Calculated properties

| compound | symmetry | case | theory | mean NN distance [Å] | slab thickness d between the centres of the outermost atoms [Å] | shortest interatomic distance [Å] |
|---|---|---|---|---|---|---|
| (0001)-oriented trigonal intermetallic La2Pt6Zn surface | P-3m1, No. 164 | d_slab = 12.1 Å | r2SCAN meta-GGA | 2.644 | 9.912 | 2.534 |